Simulation summary

Sn2ZnBi2 (I4/mmm, #139)
functional: r2SCAN+SOC
computed band gap: 0.0 eV

Au2AgCo2Zn2 (C2/m, #12)
functional: DFT (PBEsol)
remark: doubtful: it relaxed to a cell whose proportions differ from the given one's by over 8%
bulk elastic modulus: 152 GPa

CSe2 (P4_2/mnm, #136)
functional: r2SCAN+D3(BJ)
lowest ω_opt(Γ) (< 0 if imaginary): 30.05 cm^-1

HfSn2S4Se2 (C2/m)
functional: HSEsol
computed smallest valence-to-conduction band gap at the same k-point: 1.441 eV